First-principles data

When cleavage of SiH3CH3* into SiH2CH3* + H* on a NbSi2(10-12) slab terminated by Si and pre-covered by 7.8 CH3O per nm² (slab area 1.53 × 10⁻¹⁴ cm² per cell) is calculated with rev-vdW-DF2 (remark: this method missed its lab check on clean surfaces' barriers; the surface itself rearranges; the layer rearranges into a higher form than its reference, and a lower one may exist; the barrier may be far too high, as the top wasn't joined to the reactant; no saddle, as the path falls straight to the products), the highest energy on the proposed pathway, relative to the vapour-phase reactant is 0.89 eV.
When AlH3(N(CH3)3)(a) → AlH3(a) + N(CH3)3(a) over Ru (0001) at an Al precoverage of 13.8 per nm² (slab area 1.02 × 10⁻¹⁴ cm² per cell) is calculated with r2SCAN+rVV10//rev-vdW-DF2 (remark: the same calculation in rev-vdW-DF2 missed its lab check on clean surfaces' barriers; the surface itself rearranges; no saddle, as the path falls straight to the products; the top lies below the separated reactants or products), the highest energy on the proposed pathway, relative to the vapour-phase reactant is -1.42 eV.
When O3(a) → O2(a) + O(a) on the Ir(111) surface with a preadsorbed oxygen density of 5.8 atoms/nm² (slab area 1.03 × 10⁻¹⁴ cm² per cell) is calculated with rev-vdW-DF2 (remark: this method missed its lab check on clean surfaces' barriers; any barrier to entering the layer is left out; no saddle was found on the path), the highest energy on the proposed pathway, relative to the vapour-phase reactant is -2.46 eV.
We ran rev-vdW-DF2 on Al(C2H5)3* dissociation to Al(C2H5)2* and C2H5* on the Al-terminated Al3Ti(110) surface at a precoverage of 17.9 Ti nm⁻² (slab area 1.4 × 10⁻¹⁴ cm² per cell) (remark: this method missed its lab check on clean surfaces' barriers; the program warned about an electronic state; no saddle, and the path may rise further) and found that its highest energy on the proposed pathway, relative to the vapour-phase reactant is -3.66 eV.
When the reaction Ni(CH2CHCH2)2* → Ni(CH2CHCH2)* + CH2CHCH2* on Ni-terminated δ-Ni2Si(100) (axes b < a < c) precovered with 22.9 Ni per nm² (slab area 1.05 × 10⁻¹⁴ cm² per cell) is calculated with RPBE//rev-vdW-DF2 (remark: no saddle, as the path falls straight to the products), the highest energy on the proposed pathway, relative to the vapour-phase reactant is -1.65 eV.